Calculated properties

The band of the antisymmetric N-C stretch of CH3 bonded to N (mixed with the rock of CH3 bonded to N; one mode per cell) at the reacting site after the step SiMe3(NMe2) → SiMe3* + NMe2* on fully dehydroxylated α-quartz SiO2(0001) (siloxane-terminated) (1.4 nm² cell) was studied in PBEsol (remark: the product may have lower forms), where its average length of the stretching bonds equals 1.451 Å.